At the r2SCAN+U+rVV10 level, MoOI₂ (space group C2/m) shows a magnetic moment of 0.00 μB per atom. At the r2SCAN+U level, barium cobalt tin oxide (BaCo₂Sn₂O₇) (space group C2/m) shows a largest spin moment within a sphere of 2.59 μB.